Simulation summary

We ran ensemble Monte Carlo (on r²SCAN's valleys corrected by HSE06) on wurtzite zinc monoselenide (bands: hse06, direction: fastest, kelvin: 300, field: 100, length: 50) and found that its maximum drift velocity of electrons is 1.81 10⁷ cm/s, its field at which electrons reach 90% of their maximum velocity is 22 kV/cm, its field at the electrons' peak velocity is 29 kV/cm, its fall of the electrons' velocity between the field of its maximum and twice that field is 33 %, its drift velocity of electrons at 100 kV/cm is 0.86 10⁷ cm/s and its mean energy of electrons at 100 kV/cm is 1.122 eV. When Zn3WN4 [Pmn21] (bands: hse06, direction: fastest, kelvin: 300, field: 100, length: 50) is calculated with ensemble Monte Carlo (on r²SCAN's valleys corrected by HSE06), the maximum drift velocity of electrons is 0.60 10⁷ cm/s, the field at which electrons reach 90% of their maximum velocity is 270 kV/cm, the drift velocity of electrons at 100 kV/cm is 0.33 10⁷ cm/s, the mean energy of electrons at 100 kV/cm is 0.055 eV, the mean velocity of electrons over their first 50 nm at 100 kV/cm is 0.32 10⁷ cm/s and the electron mobility along the field by Monte Carlo is 43 cm²/(V s). When Zn3Al2SeS5 [R3] (bands: hse06, direction: fastest, kelvin: 300, field: 100, length: 50) is calculated with ensemble Monte Carlo (on r²SCAN's valleys corrected by HSE06), the maximum drift velocity of electrons is 1.49 10⁷ cm/s, the field at which electrons reach 90% of their maximum velocity is 63 kV/cm, the field at the electrons' peak velocity is 84 kV/cm, the fall of the electrons' velocity between the field of its maximum and twice that field is 30 %, the drift velocity of electrons at 100 kV/cm is 1.44 10⁷ cm/s and the mean energy of electrons at 100 kV/cm is 0.263 eV.